Calculated properties

Sc$_{17}$Ti$_{4}$Ta$_{4}$C$_{21}$ (P$\bar{1}$), isolated O impurity by r2SCAN → enthalpy of solution of O substituting for C -7.38 eV, ΔH$_{sol}$(O on C site) at saturation -0.53 eV, volume change per O atom substituting for C -4.0 Å³
ZrTa2C3 (Immm), dilute O solute by r2SCAN → enthalpy of solution of O substituting for C -3.48 eV, ΔH$_{sol}$(O on C site) at saturation 1.21 eV, volume change per O atom substituting for C 0.8 Å³
BaGeC (Immm), dilute O solute by r2SCAN → enthalpy of solution of O substituting for C 2.35 eV, ΔH$_{sol}$(O on C site) at saturation 6.84 eV, volume change per O atom substituting for C 0.3 Å³
Sc$_{4}$Hf$_{8}$Ta$_{4}$C$_{15}$ (P2/m), isolated O impurity by r2SCAN → enthalpy of solution of O substituting for C -7.34 eV, ΔH$_{sol}$(O on C site) at saturation -0.59 eV, volume change per O atom substituting for C -3.6 Å³
Lu$_{3}$Hf$_{2}$TiC$_{4}$ (P$\bar{3}$m1), isolated O impurity by r2SCAN → enthalpy of solution of O substituting for C -7.28 eV, ΔH$_{sol}$(O on C site) at saturation -0.67 eV, volume change per O atom substituting for C -5.6 Å³
Ta$_{2}$MoC$_{3}$ (P6$_{3}$/mmc), isolated O impurity by r2SCAN → enthalpy of solution of O substituting for C -2.27 eV, ΔH$_{sol}$(O on C site) at saturation 1.59 eV, volume change per O atom substituting for C 1.6 Å³
Sc$_{3}$C$_{2}$ (C2/m), isolated O impurity by r2SCAN → enthalpy of solution of O substituting for C -7.14 eV, ΔH$_{sol}$(O on C site) at saturation -0.29 eV, volume change per O atom substituting for C -3.6 Å³